Calculated properties

We ran r2SCAN+D3(BJ) on trigonal TiSn2S6 [P-31m] and found that its volume is 22 Å³/atom.
When a neutral I vacancy in Ba2H3I [P-3m1] (24-atom cell) is calculated with WC, the net spin moment of the cell is 1 μB and the largest spin moment on one atom is 0.011 μB.
When the (10-10) surface of hexagonal In2AlAs3 [P63mc] (3.6 Å film) is calculated with LDA, the ionization energy is 5.3 eV.
When a Br-on-Li substitution (site 2 of 2) in Föppl-structure LiO (1 in 16) is calculated with PBEsol, the substitution energy is 5.4 eV.
When orthorhombic V5InC2 [Immm] is calculated with vdW-DF2, the density of states within about 0.4 eV of the Fermi level is 0.745 states/eV per atom.
We ran PBEsol on the (110) surface of orthorhombic Ag2CdSiSe2Te2 [Fmm2] (15.1 Å film) and found that its electron affinity is 4.4 eV.
We ran PET-OMat-S+D3(BJ) (machine-learned potential) on the (10-10) surface of hexagonal LiCl [P63/mmc] (12.3 Å film) and found that its surface energy is 0.5 J/m2.
When monoclinic YAgS2 [C2/m] is calculated with HSE06, the formation energy is -1.6 eV/atom.
We ran r2SCAN+D3(BJ) on the (001) surface of monoclinic NbWMo2C2 [P21] (18.2 Å film) (remark: doubtful: it includes the strain energy of another functional's geometry) and found that its surface energy is 3.8 J/m2.
When neutral H in an interstitial position in cubic TiPtCuAl [F-43m] (32-atom cell, from the pure elements) is calculated with PBEsol, the formation energy is 0.4 eV.
We ran PBEsol on the (010) surface of orthorhombic WMo [Cmme] (4.5 Å film) and found that its density of states within about 0.2 eV of the Fermi level is 1.060 states/eV per atom.
When the (110) surface of monoclinic Ni5As [C2/m] (12.2 Å film) is calculated with r2SCAN, the density of states within about 0.2 eV of the Fermi level is 1.336 states/eV per atom.